First-principles data

Q: What does r2SCAN+rVV10 give for a t-HfO<sub>2</sub> (110) slab in vacuum (P42/nmc, 6 cation layers) (hkl in the 3.6 × 3.6 × 5.2 Å cell setting, 2 NH<sub>3</sub>/26 Å² adsorbed on each face) (remark: not checked against measurements; it may have no barrier to the lower form; only metastable)?
A: The spacing between cation layers 1 and 2 (counted from the surface, mean of both faces) is 2.482 Å, the spacing between cation layers 2 and 3 (counted from the surface, mean of both faces) is 2.537 Å and the spacing between cation layers 3 and 4 (counted from the surface, mean of both faces) is 2.523 Å.

Q: What does r2SCAN+rVV10 give for a free-standing (110) film of 8 cation layers cut from monoclinic (P21/c) Hf0.5Zr0.5O2 (Hf and Zr in alternate planes, with 3 HCl taken up on each face per 38 Å² cell) (remark: not checked against measurements; sensitive to the arrangement of H)?
A: The spacing between cation layers 1 and 2 (counted from the face with the higher vacuum level) is 1.611 Å, the spacing between cation layers 2 and 3 (counted from the face with the higher vacuum level) is 2.043 Å, the spacing between cation layers 3 and 4 (counted from the face with the higher vacuum level) is 1.561 Å, the spacing between cation layers 4 and 5 (counted from the face with the higher vacuum level) is 2.076 Å, the spacing between cation layers 5 and 6 (counted from the face with the higher vacuum level) is 1.560 Å and the spacing between cation layers 6 and 7 (counted from the face with the higher vacuum level) is 2.042 Å.